Computed values

Within r²SCAN+rVV10, an YB4 (100)/PdSe (100) junction (remark: this method failed a lab check: work of separation) is found to have an interface separation energy of 2.57 J/m^2.
Within r²SCAN+rVV10, an Y2BiO2 (001)/CuS (0001) junction is found to have an interface separation energy of 3.69 J/m^2, a shortest interatomic distance across the interface of 2.61 Å and a contact potential of 0.28 eV.
V (110) deposited on AlF3 (10−10) (rhombohedral trifluoride type) was studied in r²SCAN+rVV10 (remark: the interface didn't stay intact), where its interface distance d_int equals 1.36 Å.
Within r²SCAN+rVV10, a ZrSi2 (021)/GaAs (110) junction is found to have a shortest interatomic distance across the interface of 2.31 Å and an interfacial dipole shift of 0.46 eV.
the 1L-MoSi2N4/Ru (10-10) interface was studied in r²SCAN+rVV10, where its unrelaxed W_sep equals 0.568 J/m^2, its vertical distance between the monolayer and the surface equals 2.734 Å, its WF of the contact equals 4.884 eV and its ΔE_vac on adding the sheet equals -1.230 eV.
Br in an interfacial interstitial site of the Si0.75Ge0.25/Si(110) heterostructure (1.19×10¹⁴ per cm²) was studied in r²SCAN (remark: another sort of site lies lower; the alloy is an ordered stand-in), where its ΔE vs. main interface site (Si site, Si interior) equals -0.18 eV, its interstitial energy in the silicon interior with respect to the main interface site equals 0.09 eV, its energy of the Ge-site substitutional defect in the first atomic layer on the Si0.75Ge0.25 side, relative to the primary interface site equals -0.32 eV, its energy at an interstitial site in the interface with respect to the main interfacial site equals 0.00 eV, its solute energy relative to the main interface site (substituted for Ge, second atomic layer on the Si0.75Ge0.25 side) equals -0.29 eV and its dopant energy on the Ge sublattice deep inside Si0.75Ge0.25, relative to the primary interface site equals -0.29 eV.
Within r²SCAN+rVV10, the 1L-SnO/Zn (10-10) interface is found to have a ΔE_vac on adding the sheet of -0.394 eV.
As measured, C on HfO2 has a Schottky barrier for electrons of 2.05 eV (graphene contact). As measured, the interface of C with HfO2 has a valence band offset of 2.6 eV (C's edge is the higher, 120 C ALD film on H-terminated diamond). Within r²SCAN+rVV10 with HSE06 band edges, t-HfO2 (001) with a cubic C (100) overlayer is found to have a ΔEv (C relative to HfO2) of 3.77 eV and a ΔEc (C relative to HfO2) of 2.77 eV.
Nb (110) deposited on MoSi2 (001) (molybdenum disilicide type) was studied in r²SCAN+rVV10, where its interface distance d_int equals 1.92 Å.
Within r²SCAN with HSE06's opening, amorphous SiO2/largely crystalline HfO2 with an oxide layer of 75% Ti and 25% Eu (remark: a learned potential made the glass; 4f levels left out) is found to have a computed electronic band gap of the slab model of 4.167 eV.
Within r²SCAN+rVV10, a LaMg3 (110)/LaZn (110) junction is found to have an interface separation energy of 1.93 J/m^2, a shortest interatomic distance across the interface of 2.96 Å and a contact potential of 0.38 eV.
a HgCdTe2 (100) [zincblende (110)]/Ag2O3 (110) junction was studied in r²SCAN+rVV10, where its interface separation energy equals 2.58 J/m^2, its shortest interatomic distance across the interface equals 1.86 Å and its interfacial dipole shift equals -1.62 eV.
Within r²SCAN, a Ta2AlC/Si (100) Schottky junction is found to have an interfacial energy γ of 0.82 J/m^2.
a Ta2N (0001)/LaPt2 (111) junction was studied in r²SCAN+rVV10, where its interface separation energy equals 3.82 J/m^2, its shortest interatomic distance across the interface equals 2.66 Å and its contact potential equals 0.95 eV.
Within r²SCAN+rVV10, a BaSiF6 (11-20)/PbF2 (111) junction is found to have an interface separation energy of 0.60 J/m^2, a shortest interatomic distance across the interface of 2.52 Å and an interfacial dipole shift of 0.28 eV.
Within r²SCAN+rVV10 with HSE06 band edges, TlBiS2 (10-11) with an AlN (10-10) overlayer is found to have a ΔEv (AlN relative to TlBiS2) of -1.95 eV.
Within r²SCAN+rVV10, a Ge (111)/MgGeAs2 (110) junction is found to have an interface separation energy of 1.35 J/m^2, a shortest interatomic distance across the interface of 2.43 Å and an interfacial dipole shift of 0.36 eV.
Within r²SCAN+rVV10, a PtSe2 (0001)/rhombohedral Ga2O3 (0001) junction (remark: this method failed a lab check: work of separation) is found to have an interface separation energy of 0.46 J/m^2.
Within r²SCAN+rVV10, Fm-3m TbAs(100) on Pmc21 ScAlN2(110) [wurtzite (10-10)] (remark: this method failed a lab check: work of separation) is found to have an interface separation energy of 1.20 J/m^2.
Within r²SCAN+rVV10 with HSE06 band edges, a bilayer with CdPSe3 on top of GeSe (remark: this method failed a lab check: barrier for holes) is found to have a ΔEv (GeSe relative to CdPSe3) of 1.219 eV.
Within r²SCAN with HSE06 band edges, an InP3/6H-SiC (0001) Schottky junction (remark: this method failed its lab check) is found to have an electron Schottky barrier of 0.44 eV and a hole Schottky barrier of 2.47 eV.
Within r²SCAN, a ZrRh3/Cd2SeTe (110) Schottky junction is found to have an interfacial energy γ of 0.74 J/m^2.
Au(001) on Li2O(111) (antifluorite structure) was studied in r²SCAN+rVV10 (remark: this method failed a lab check: a work of adhesion's change between two substrates), where its work of interfacial separation per unit area equals 0.79 J/m^2, its min(W_sep, 2γ_metal) equals 0.79 J/m^2 and its wetting angle equals 116 °.
Within r²SCAN+rVV10 with HSE06 band edges, Nb6C5 (11-1)/SrS (100) (remark: this method failed a lab check: a barrier's change between two metals on one substrate) is found to have an electron Schottky barrier of 0.15 eV and a hole Schottky barrier of 3.27 eV.